4H-SiC with an a-Al0.9Si0.1O0.34N0.8 overlayer
functional: r2SCAN with hybrid band edges
remark: a learned potential made the glass; this method failed a lab check: barrier for electrons
conduction-band offset ΔEc (Al0.9Si0.1O0.34N0.8 relative to 4H-SiC): 0.558 eV

tetragonal BiOF (001) contacted by hexagonal MoC (10-11)
functional: r2SCAN+rVV10 with HSE06 band edges
remark: this method failed a lab check: a barrier's change between two metals on one substrate
barrier height ΦBn: -0.03 eV

tetragonal Bi2OS2 (001) contacted by trigonal HfTe2 (0001)
functional: r2SCAN+rVV10 with HSE06 band edges
remark: this method failed a lab check: a barrier's change between two metals on one substrate
barrier height ΦBn: 0.04 eV
barrier height ΦBp: 0.62 eV

tetragonal InGaSb2 (100) [zincblende (110)] contacted by MAX-phase Ti2AlN (0001)
functional: r2SCAN+rVV10 with HSE06 band edges
remark: this method failed a lab check: a barrier's change between two metals on one substrate
barrier height ΦBn: -0.19 eV
barrier height ΦBp: 0.28 eV

sillenite Bi12GeO20 (100) contacted by tetragonal TaAs (001)
functional: r2SCAN+rVV10 with HSE06 band edges
remark: this method failed a lab check: a barrier's change between two metals on one substrate
barrier height ΦBn: 0.90 eV

monoclinic BiSe2 (100) contacted by hcp Lu (0001)
functional: r2SCAN+rVV10 with HSE06 band edges
remark: this method failed a lab check: a barrier's change between two metals on one substrate
barrier height ΦBn: 0.21 eV
barrier height ΦBp: 0.49 eV

P6/mmm YCu5(10-10) on Pbcn BiVO4(001)
functional: r2SCAN+rVV10 with HSE06 band edges
remark: this method failed a lab check: a barrier's change between two metals on one substrate
barrier height ΦBn: 0.20 eV

InAlAs2 (001) contacted by YC2
functional: r2SCAN with HSE06 band edges
remark: this method failed its lab check
barrier height ΦBn: 0.52 eV
barrier height ΦBp: 0.84 eV

cubic PbSe (100) contacted by hexagonal WN (10-10)
functional: r2SCAN+rVV10 with HSE06 band edges
remark: this method failed a lab check: a barrier's change between two metals on one substrate
barrier height ΦBn: 0.30 eV
barrier height ΦBp: -0.14 eV

hexagonal PbI2 (0001) [4H polytype] contacted by hexagonal NbN (10-11)
functional: r2SCAN+rVV10 with HSE06 band edges
remark: this method failed a lab check: a barrier's change between two metals on one substrate
barrier height ΦBn: 0.35 eV

P63/mmc Ho(0001) on Cmm2 V2MoO8(010)
functional: r2SCAN+rVV10 with HSE06 band edges
remark: this method failed a lab check: a barrier's change between two metals on one substrate; 4f levels left out
barrier height ΦBn: -0.39 eV

amorphous Nb2O5 on monolayer WSe2
functional: r2SCAN with hybrid band edges
remark: a learned potential made the glass; this method failed its lab check
conduction-band offset ΔEc (Nb2O5 relative to WSe2): -0.69 eV